Calculated properties

## AgAlSiS4 (C2)
GGA-PBEsol results
harmonic mean of the directional hole effective masses: 0.887 m_e

## C13H6F4O4Se (#19)
DFT-LDA results
harmonic mean of the directional hole effective masses: 5.138 m_e

## wurtzite aluminum nitride (#186)
GLLB-SC results
harmonic mean of the directional hole effective masses: 0.757 m_e

## Fe4Sb4Se3S (P1), at 20 GPa
GGA-PBEsol results
remark: doubtful
harmonic mean of the directional hole effective masses: 0.690 m_e

## As2STe2 (#166)
rev-vdW-DF2 results
remark: doubtful
harmonic mean of the directional hole effective masses: 0.361 m_e

## Cu4Al4Se7S (#44)
r²SCAN results
harmonic mean of the directional hole effective masses: 0.486 m_e

## Al3InP4S12Se4 (#1)
DFT-LDA results
harmonic mean of the directional hole effective masses: 0.934 m_e

## ordered Sr0.8Ba0.2S (#139)
r²SCAN results
harmonic mean of the directional hole effective masses: 0.577 m_e
Voigt–Reuss–Hill shear modulus: 32.41 GPa
polycrystalline Young's modulus (Hill): 80.03 GPa
C11: 91.01 GPa
C12: 41.32 GPa

## litharge (lead monoxide), [100]–[001] shear strain: +4.5%
SG4 results
harmonic mean of the directional hole effective masses: 2.516 m_e

## RbLa2TlSe4 (#187)
rMS-RPBEl results
harmonic mean of the directional hole effective masses: 1.159 m_e

## C8H12S4 (#2), at 4.5 GPa
HSE06+D3 results
remark: doubtful
harmonic mean of the directional hole effective masses: 2.292 m_e

## Hg2Be5S7 (#119)
GGA-PBEsol results
harmonic mean of the directional hole effective masses: 0.566 m_e

## cooperite (platinum monosulfide)
rSCAN results
remark: doubtful
harmonic mean of the directional hole effective masses: 0.442 m_e

## CdHfSi2O7 (#5)
r²SCAN results
harmonic mean of the directional hole effective masses: 2.121 m_e
median ħω of optical transitions: 11.38 eV

## Al2Si2O7 (Fd-3m)
GGA-PBEsol results
remark: doubtful: two programs disagree under PBEsol
harmonic mean of the directional hole effective masses: 1.423 m_e

## C8H16N2O8S2 (P-1)
r2SCAN+D3(BJ) results
remark: doubtful: the cell isn't fully relaxed
harmonic mean of the directional hole effective masses: 6.813 m_e

## 2H-molybdenum ditelluride (#194), +0.75% biaxial strain parallel to (11-20)
HISS results
remark: doubtful
harmonic mean of the directional hole effective masses: 1.106 m_e

## NaLiTiF6 (#149)
r²SCAN results
remark: doubtful
harmonic mean of the directional hole effective masses: 2.481 m_e

## RbClF (#139)
r²SCAN results
remark: doubtful
harmonic mean of the directional hole effective masses: 3.725 m_e

## Sr2LuSbO6 (#12)
AM05 results
remark: doubtful
harmonic mean of the directional hole effective masses: 1.443 m_e

## BeMg3Se2Te2 (#25)
TASK results
harmonic mean of the directional hole effective masses: 0.760 m_e

## zinc titanium nitride (#156)
r²SCAN results
harmonic mean of the directional hole effective masses: 0.425 m_e

## Y3Ta2N5O2 (I4/mmm), at 15 GPa
r²SCAN results
harmonic mean of the directional hole effective masses: 0.238 m_e

## MgTiO3 (P4mm)
LDA+U results
remark: doubtful
harmonic mean of the directional hole effective masses: 1.329 m_e

## HgN3 (P21/c)
optB88-vdW results
harmonic mean of the directional hole effective masses: 0.859 m_e

## GaAl4P5 (I-4m2), on the lattice of GaAl4As5
r²SCAN results
harmonic mean of the directional hole effective masses: 0.309 m_e
Voigt–Reuss–Hill shear modulus: 48.66 GPa
polycrystalline Young's modulus (Hill): 112.5 GPa
C11: 126.1 GPa
C12: 7.94 GPa

## Sr3In2O6 (#139), -0.75% biaxial strain parallel to (001)
GGA-PBEsol results
harmonic mean of the directional hole effective masses: 0.886 m_e
E_strain: 1.439 meV atom⁻¹
mean in-plane stress σ∥ (positive = tensile): -1.808 GPa

## Li3SbO4 (I4/mmm), on the lattice of Li3UO4
r²SCAN results
harmonic mean of the directional hole effective masses: 1.917 m_e

## barium magnesium fluoride (#63), ε_[010] = +3%, uniaxial
r²SCAN results
remark: doubtful: two programs disagree under PBEsol
harmonic mean of the directional hole effective masses: 7.354 m_e

## HfZrTi2O8 (#6)
MS2 results
harmonic mean of the directional hole effective masses: 1.895 m_e

## C14H12N2O4 (P-1), +0.8% biaxial strain in the (001) plane
r2SCAN+D3(BJ) results
harmonic mean of the directional hole effective masses: 3.739 m_e
E_strain: 0.014 meV atom⁻¹
mean in-plane stress σ∥ (positive = tensile): 0.095 GPa

## Lu2AlNbO7 (#8), -0.8% biaxial strain parallel to (001)
LAK results
remark: doubtful
harmonic mean of the directional hole effective masses: 3.262 m_e